Calculated properties

Calculations on the Ir_Al defect in ScAl7N8 (space group Cm) (ordered compound, not a random alloy, Wyckoff site 2a, 4 × N at d_avg = 1.91 Å) with HSE yield a nearest-neighbour Ir–N distance, charge state +2 of 1.88 Å, a distance of the Ir atom from the lattice site, charge +2 of 0.37 Å, a nearest-neighbour Ir–N distance, charge state +1 of 1.96 Å, a distance of the Ir atom from the lattice site, charge +1 of 0.37 Å, a nearest-neighbour Ir–N distance, charge state 0 of 2.00 Å and a distance of the Ir atom from the lattice site, charge 0 of 0.43 Å.